Simulation summary

formula  case  functional  remark  result
orthorhombic AlGaN2 (100) [wurtzite (11-20)] grown on M'-GdTaO4 (001)  -  r²SCAN+rVV10 with HSE06 band edges  4f levels left out  hole barrier from AlGaN2 into GdTaO4 1.16 eV; electron barrier from GdTaO4 into AlGaN2 -0.06 eV
Ru (0001) on top of corundum-type Ga2O3 (01−12)  -  r²SCAN+rVV10  -  interfacial separation 2.02 angstrom
hcp Tl (0001) on top of cubic ZnGa2O4 (111)  -  r²SCAN+rVV10 with HSE06 band edges  this method failed a lab check: a barrier's change between two metals on one substrate  n-SBH 1.06 eV; p-SBH 3.36 eV
film of cubic SrTl (111) on hexagonal AgCoO2 (0001)  -  r²SCAN+rVV10  -  minimum interfacial distance 2.39 angstrom; interface dipole potential -1.11 eV
ScCo on Ge (001)  -  r2SCAN  -  interfacial energy 0.03 J m-2
NbIr3 on GaN (000-1)  -  r²SCAN with HSE06 band edges  this method failed its lab check  n-SBH 2.19 eV; p-SBH 0.96 eV
film of c-BN (110) on cubic CoSi2 (110)  -  r²SCAN+rVV10  this method missed its lab check  bulk static dielectric constant of the film material along the film normal 6.94; clamped-ion bulk permittivity of the film material in the film thickness direction 4.47
film of monoclinic Al2O3 (100) on orthorhombic SrRuO3 (010)  -  r²SCAN+rVV10  this method missed its lab check  ion-clamped dielectric constant of the film perpendicular to its plane 3.02
MnPd3 on ZnO (0001)  -  r²SCAN with HSE06 band edges  this method failed its lab check  n-SBH 0.54 eV; p-SBH 1.96 eV
film of orthorhombic ScAlN2 (010) [wurtzite (10-10)] on HfO2 (001) [Pbca]  -  r²SCAN+rVV10  -  separation work 2.29 J m-2; minimum interfacial distance 2.01 angstrom; interface dipole potential -2.09 eV
ScCu on AlGaN2(0001)  -  r²SCAN with HSE06 band edges  this method failed its lab check  n-SBH 2.07 eV; p-SBH 2.12 eV
C2/c LaNbO4(010) on Pca21 HfO2(210)  -  r²SCAN+rVV10 with HSE06 band edges  -  hole barrier from LaNbO4 into HfO2 -0.10 eV; electron barrier from HfO2 into LaNbO4 -0.88 eV
film of cubic ZrRu (110) on rhombohedral LaCuO2 (01-12)  -  r²SCAN+rVV10  this method failed a lab check: work of separation  separation work 1.82 J m-2
tetragonal AlInAs2 (112) [zincblende (110)] grown on tetragonal AgInSe2 (110), coincidence cell 2  -  r²SCAN+rVV10 with dielectric-dependent hybrid r²SCAN band edges  not checked against measurements  hole barrier from AlInAs2 into AgInSe2 0.34 eV; electron barrier from AgInSe2 into AlInAs2 0.88 eV
interface between crystalline Ti3AlN4 and amorphous Al2O3  -  r2SCAN  a learned potential made the glass; this method failed its lab check  gate electrode EWF 3.419 eV
tetragonal ZnSiAs2 (110) grown on tetragonal InGaP2 (100) [zincblende (110)]  -  r²SCAN+rVV10 with dielectric-dependent hybrid r²SCAN band edges  not checked against measurements  hole barrier from ZnSiAs2 into InGaP2 0.25 eV; electron barrier from InGaP2 into ZnSiAs2 0.12 eV
film of bcc Cs (100) on monoclinic GaTe (20-1)  -  r²SCAN+rVV10  this method failed a lab check: work of separation  separation work 0.64 J m-2
Rh(001) on SnO2-ended BaSnO3(001) (cubic perovskite structure)  -  r²SCAN+rVV10  this method failed a lab check: a work of adhesion's change between two substrates  ideal work of separation (W_sep) 2.21 J m-2; work of adhesion W_ad (at most 2γ_metal) 2.21 J m-2; equilibrium contact angle 106 deg
P-4m2 Si3Ge(110) [diamond structure (100)] on I-42d ZnSnP2(100)  -  HSE06  not checked against measurements  hole barrier from Si3Ge into ZnSnP2 -0.06 eV; electron barrier from ZnSnP2 into Si3Ge -0.94 eV
film of cubic InSb (110) on cubic CdTe (110)  -  r²SCAN+rVV10  -  separation work 0.89 J m-2; minimum distance across the interface 2.78 angstrom; interface dipole energy -0.12 eV
F-43m GaP(110) on F-43m ZnSe(110)  -  r²SCAN+rVV10  this method missed its lab check  electron barrier from ZnSe into GaP 0.29 eV
InGaAs (68.75% In)/In0.125Ga0.875As0.6875Sb0.3125 heterojunction, (001) orientation, at the in-plane lattice constant of InP  -  HSE06 with spin–orbit coupling  -  electron barrier from In0.6875Ga0.3125As into In0.125Ga0.875As0.6875Sb0.3125 0.368 eV; hole barrier from In0.6875Ga0.3125As into In0.125Ga0.875As0.6875Sb0.3125 -0.254 eV; calculated energy gap of In0.6875Ga0.3125As 0.477 eV; calculated energy gap of In0.125Ga0.875As0.6875Sb0.3125 0.592 eV
Rh on AlAs(110)  -  r²SCAN with HSE06 band edges  this method failed a lab check: a barrier's change between two contacts on one III–V crystal; this method failed a lab check: a barrier's change between two nitrides or other such compounds on Si or Ge  n-SBH 0.92 eV; p-SBH 1.07 eV
platinum contact on GaN, Pt(311)/GaN(10-10), with antimony on the nitrogen site at the interface  2.02×10¹⁴ per cm²  r2SCAN  a nearly equal site gives another shift; a lone dopant may differ; an idealized interface; this method failed its lab check on Si and Ge  energy to transfer the dopant from the GaN interior to the interface -6.40 eV; change in electron barrier height upon doping -0.90 eV
Bi_Si substitutional defect at the Si(111)/C49-TiSi2(131) interface  1.3×10¹⁴ per cm²  HSE06  the reference site may not be converged; an idealized interface; the same calculation in r2SCAN failed its lab check  ΔE_seg (bulk Si → interface) -1.24 eV; E_interface − E_bulk(C49-TiSi2) of the dopant -2.42 eV; E_seg(from bulk Si) − E_seg(from bulk C49-TiSi2) 1.18 eV
P4/mmm TiAl(110) on P3121 Te(10-10)  -  r²SCAN+rVV10  -  minimum interfacial distance 2.62 angstrom; interface dipole potential -0.36 eV
interface between largely disordered HfLa and amorphous ZrO2, interfacial oxygen 2 nm⁻²  -  r²SCAN with HSE06 band edges  a learned potential made the glass; doubtful  p-SBH 4.429 eV
film of cubic YIr2 (111) on tetragonal TiAl (001)  -  r²SCAN+rVV10  -  separation work 4.25 J m-2; minimum interfacial distance 2.39 angstrom; Φ(YIr2) − Φ(TiAl) -1.14 eV
Pm-3m Cu3Au(110) on R-3c LaAlO3(11-20)  -  r²SCAN+rVV10  this method failed a lab check: work of separation  separation work 1.60 J m-2
interface between crystalline Nb3MoC4 and amorphous Al2O3, interfacial oxygen 7 nm⁻²  -  r²SCAN with HSE06 band edges  a learned potential made the glass; doubtful  p-SBH 3.687 eV
Au (001) on top of TiO2-terminated SrTiO3 (001)  -  r²SCAN+rVV10  -  interfacial separation 2.47 angstrom
CaAu5 on GaN (000-1)  -  r²SCAN with HSE06 band edges  this method failed its lab check  n-SBH 0.74 eV; p-SBH 2.42 eV